Task: estimate the DFT-PBEsol result for Cr2Ti3N5 (C2/m, #12).
Answer: magnetic moment 0.38 μB per atom

Q: What does revPBE give for beta-manganese monoboride?
A: The magnetic moment is 0.92 μB per atom.
Experiment gives MnB (Pnma) a saturation moment per atom of 0.96 μB.

Task: estimate the DFT-r2SCAN result for the (010) surface of MnFe2Co (Imm2) (4.0 Å film).
Answer: magnetic moment 2.87 μB per atom

Task: estimate the DFT-PBE result for InFeCoZr2 (Cmmm, #65).
Answer: magnetic moment 0.30 μB per atom

Task: estimate the DFT-PBEsol result for the (11-20) surface plane of NiCoFe (P3m1, #156) (6.1 Å slab).
Answer: magnetic moment 1.69 μB per atom

Task: estimate the DFT-r2SCAN result for the (001) surface plane of α-elemental chromium (4.2 Å slab) (remark: doubtful).
Answer: magnetic moment 1.51 μB per atom

Q: What does PBE+U give for the (001) surface plane of vanadium difluoride (VF2) (P42/mnm, #136) (6.6 Å slab)?
A: The magnetic moment is 1.00 μB per atom.

Task: estimate the PBEsol+U result for the (100) surface plane of beta-cesium trichlorochromate(II) (18.6 Å slab) (remark: not the ground state).
Answer: magnetic moment 0.80 μB per atom

Task: estimate the PW91+U result for CoNb2O6 (C2/m).
Answer: magnetic moment 0.33 μB per atom

Task: estimate the DFT (LDA) result for CdMn2Si (P4/mmm, #123).
Answer: magnetic moment 1.07 μB per atom

Task: estimate the DFT-PBEsol result for a (001)-cut slab of Ni2Pt (t_film ≈ 12 Å, surface ∥ parent {110}_cubic, outermost Ni → Pd).
Answer: magnetic moment 0.47 μB per atom

Task: estimate the DFT-PBE result for the (001) surface plane of cobalt metal (Co) (Fm-3m, #225) (7.0 Å slab).
Answer: magnetic moment 1.74 μB per atom

Q: What does LDA (VWN)+U give for a 2D slab of CdCl2-type cobaltous chloride (R-3m, #166) (layer count 1)?
A: The magnetic moment is 1.00 μB per atom.

Q: What does DFT-PBEsol give for the (11-20) surface of FeCo3 (P-6m2) (7.4 Å film)?
A: The magnetic moment is 1.90 μB per atom.

Task: estimate the r²SCAN+rVV10 result for a 2D slab of β-H2CoO2 (2-layer).
Answer: magnetic moment 0.60 μB per atom

Task: estimate the r²SCAN+rVV10 result for Cr3AlCd2S8 (R-3m, #166).
Answer: magnetic moment 0.64 μB per atom